DFT results

I-precovered Rh(111) (5.0 I per nm²) with adsorbed CH2CH2I, 1.01 nm² of surface per periodic cell | optB88-vdW//rev-vdW-DF2 (remark: the same calculation in rev-vdW-DF2 missed its lab check on clean surfaces; an adsorbed state may be short-lived) | formation energy (gas-phase references: CH4, HI, H2) 1.57 eV
SiHCl2 adsorbed on Si-terminated MnP-structured RhSi(011) (b < a < c) precovered with 20.2 Rh nm⁻², 1.58 nm² of surface per periodic cell | optB88-vdW//rev-vdW-DF2 (remark: the same calculation in rev-vdW-DF2 missed its lab check on clean surfaces) | formation energy (gas-phase references: HCl, SiH4, H2) -4.32 eV
CH2CHCHC_ads on cobalt (0001) | RPBE//rev-vdW-DF2 (remark: the same calculation in rev-vdW-DF2 missed its lab check) | energy of formation from CH4(g) and H2(g) 5.47 eV
vacant Al site near the interface of SiO2 on both polar faces of Al0.25Ga0.75N, 5.8 Å into the Al0.25Ga0.75N from interface 1, the metal face, (0001), of Al0.25Ga0.75N against SiO2, at a site bonded to 4 N, Fermi level at the VBM of Al0.25Ga0.75N, against fcc Al | HISS (remark: one site in one model; not converged with the cell's size; a hybrid's energy for a metal is a doubtful reference; not checked against measurements) | formation energy, charge state -2 14.17 eV